DFT results

YbAgSi (P$\bar{6}$2m, hexagonal), (10$\bar{1}$0) facet, top layer half a plane of YbAgSi, then Ag by r²SCAN => local magnetic moment of the topmost Yb atoms 0.09 Bohr magnetons
NiTi3S6 (R-3), (11-26) surface, ending in 3 S over NiTi3 by r²SCAN => local magnetic moment of the topmost Ni atoms 0.01 Bohr magnetons, local magnetic moment of the topmost Ti atoms 0.04 Bohr magnetons
TiMnSi2 (Pbam), (110) surface, ending in 2 Si over 2 Ti by r²SCAN => local magnetic moment of the topmost Mn atoms 3.14 Bohr magnetons
AgPdZr$_2$F$_{11}$ (C2/m, monoclinic), (100) facet, top layer F, then F and 2 F by r²SCAN => local magnetic moment of the topmost Pd atoms 1.40 Bohr magnetons
C15 NpOs$_2$, (100) facet, top layer half a plane of Np, then 2 Os by r²SCAN => local magnetic moment of the topmost Np atoms 3.74 Bohr magnetons, local magnetic moment of the topmost Os atoms 0.42 Bohr magnetons
Ba$_2$CrO$_4$ (P2$_1$/c, monoclinic), (010) facet, top layer half a plane of Ba$_2$O$_2$, then Ba, pattern: 2 of 2 that end so by r²SCAN+U => local magnetic moment of the topmost Cr atoms 1.46 Bohr magnetons
cubic perovskite SrCrO3 (Pm-3m), (211) surface, ending in half a plane of O over SrCrO by r²SCAN => local magnetic moment of the topmost Cr atoms 0.67 Bohr magnetons
orthorhombic SmNiO$_3$, (121) facet, top layer 4 O, then O by r²SCAN (remark: 4f moments left out) => local magnetic moment of the topmost Ni atoms 0.85 Bohr magnetons